Computed values

bare Nb(110), ordered monolayer of the amine C8H19N (R-NH2 → RNH2*, R = octyl)
functional: r²SCAN+rVV10 on rev-vdW-DF2 geometries
remark: not checked against measurements; a small difference, which magnifies errors
reaction energy per additional molecule as coverage goes from 3.72 to 4.34 nm⁻² (negative if favourable): -1.1 eV
reaction energy per additional molecule as coverage goes from 4.34 to 5.21 nm⁻² (negative if favourable): -1.2 eV

pristine (111) facet of Pt, ordered monolayer of the alkyne C8H6 (R-C≡CH → RCC* + ½ H2, R = phenyl)
functional: optB88-vdW on rev-vdW-DF2 geometries
remark: not checked against measurements; a small difference, which magnifies errors; at one density or more, includes a rearrangement of the surface
reaction energy per additional molecule as coverage goes from 4.28 to 5.00 nm⁻² (negative if favourable): -2.5 eV

bare Ag(111), ordered monolayer of the amine C12H27N (R-NH2 → RNH2*, R = dodecyl)
functional: optB88-vdW on rev-vdW-DF2 geometries
remark: not checked against measurements; a small difference, which magnifies errors; at one density or more, not every molecule is bonded to the surface
reaction energy per additional molecule as coverage goes from 4.63 to 5.56 nm⁻² (negative if favourable): -2.6 eV

pristine (111) facet of Al, ordered monolayer of the amine C8H19N (R-NH2 → RNH2*, R = octyl)
functional: BEEF-vdW on rev-vdW-DF2 geometries
remark: not checked against measurements; a thicker slab binds a little more weakly; a small difference, which magnifies errors
reaction energy per additional molecule as coverage goes from 3.63 to 4.15 nm⁻² (negative if favourable): -0.5 eV
reaction energy per additional molecule as coverage goes from 4.15 to 4.84 nm⁻² (negative if favourable): -0.3 eV

bare tetragonal SrTiO3(001), SrO-ended, ordered monolayer of the carboxylic acid C9H18O2 (R-COOH → RCOO* + H*, R = octyl, H* on a surface anion)
functional: rev-vdW-DF2
remark: not checked against measurements; a small difference, which magnifies errors
reaction energy per additional molecule as coverage goes from 3.30 to 4.95 nm⁻² (negative if favourable): -2.0 eV

bare rutile SnO2(110), ordered monolayer of the carboxylic acid C13H10O2 (R-COOH → RCOO* + H*, R = biphenyl-4-yl, H* on a surface anion)
functional: rev-vdW-DF2
remark: not checked against measurements; sensitive to the slab's thickness; a small difference, which magnifies errors; at one density or more, not every molecule is bonded to the surface; at one density or more, protons moved, so the layer isn't quite the equation's product
reaction energy per additional molecule as coverage goes from 3.11 to 4.66 nm⁻² (negative if favourable): -2.0 eV

pristine GaN(10-10), ordered monolayer of the phosphonic acid C4H11O3P (R-PO(OH)2 → RPO3H* + H*, R = butyl, H* on a surface anion)
functional: optB88-vdW on rev-vdW-DF2 geometries
remark: not checked against measurements; a small difference, which magnifies errors; at one density or more, protons moved, so the layer isn't quite the equation's product
reaction energy per additional molecule as coverage goes from 2.43 to 3.04 nm⁻² (negative if favourable): -6.0 eV
reaction energy per additional molecule as coverage goes from 3.04 to 4.06 nm⁻² (negative if favourable): -2.2 eV

clean Ta-terminated θ-TaN(0001), ordered monolayer of the thiol C18H38S (R-SH → RS* + ½ H2, R = octadecyl)
functional: optB88-vdW on rev-vdW-DF2 geometries
remark: not checked against measurements; the uncoated surface has a lower, rebuilt form; a small difference, which magnifies errors
reaction energy per additional molecule as coverage goes from 3.84 to 4.48 nm⁻² (negative if favourable): -5.1 eV
reaction energy per additional molecule as coverage goes from 4.48 to 5.38 nm⁻² (negative if favourable): -3.4 eV

bare rutile TiO2(110), ordered monolayer of the amine C18H39N (R-NH2 → RNH2*, R = octadecyl)
functional: optB88-vdW on rev-vdW-DF2 geometries
remark: not checked against measurements; sensitive to the slab's thickness; a small difference, which magnifies errors; at one density or more, not every molecule is bonded to the surface
reaction energy per additional molecule as coverage goes from 3.49 to 5.23 nm⁻² (negative if favourable): -2.7 eV

bare wurtzite ZnO(10-10), ordered monolayer of the carboxylic acid C19H38O2 (R-COOH → RCOO* + H*, R = octadecyl, H* on a surface anion)
functional: optB88-vdW on rev-vdW-DF2 geometries
remark: not checked against measurements; a small difference, which magnifies errors
reaction energy per additional molecule as coverage goes from 2.98 to 3.98 nm⁻² (negative if favourable): -3.8 eV
reaction energy per additional molecule as coverage goes from 3.98 to 4.47 nm⁻² (negative if favourable): -3.3 eV

pristine (100) facet of Cu, ordered monolayer of the thiol C11H22S (R-SH → RS* + ½ H2, R = undec-10-enyl)
functional: r²SCAN+rVV10 on rev-vdW-DF2 geometries
remark: not checked against measurements; without the metal adatoms that real thiolates bind; a small difference, which magnifies errors
reaction energy per additional molecule as coverage goes from 3.94 to 4.51 nm⁻² (negative if favourable): -2.5 eV
reaction energy per additional molecule as coverage goes from 4.51 to 5.26 nm⁻² (negative if favourable): -2.5 eV

pristine (111) facet of Ir, ordered monolayer of the thiol C10H5F17S (R-SH → RS* + ½ H2, R = 1H,1H,2H,2H-perfluorodecyl)
functional: r²SCAN+rVV10 on rev-vdW-DF2 geometries
remark: not checked against measurements; a thicker slab probably binds a little more strongly; a small difference, which magnifies errors
reaction energy per additional molecule as coverage goes from 2.24 to 2.62 nm⁻² (negative if favourable): -2.8 eV
reaction energy per additional molecule as coverage goes from 2.62 to 3.14 nm⁻² (negative if favourable): -2.5 eV